DFT results

BAl<sub>4</sub>As<sub>4</sub>Sb (I-4m2) | PET-MAD-S 1.6 (machine-learned potential) | bulk modulus K 71 GPa